Formula, Case, Method, Remark, "E_t − E_v (+1/0), Si0.75Ge0.25 [eV]", "E_t − E_v (0/-1), Si0.75Ge0.25 [eV]"
O-vacancy–F complex near the SiO2/Si0.75Ge0.25(110) interface (Si0.75Ge0.25 strained to Si), 0.3 Å into the amorphous SiO2 from interface 1, r2SCAN, one site in one model; a metastable level in HSE06; the same calculation in HSE06 missed its lab check, 0.37, 0.40